DFT results

the aqueous [Co(C10H12N2O8)(H2O)]²⁻ ion (capped trigonal prismatic, quartet, ligand bound by 2 amine N and 4 carboxyl O; ligand, in any protonation state: ethylenediaminetetraacetate) was studied in B3LYP-D4/C-PCM with no outer waters, where its shortest bond length from Co to the ligand's carboxyl O equals 2.129 Å, its longest bond length from Co to the ligand's carboxyl O equals 2.260 Å, its shortest bond length from Co to the ligand's amine N equals 2.264 Å, its longest bond length from Co to the ligand's amine N equals 2.269 Å and its bond length from Co to water equals 2.336 Å.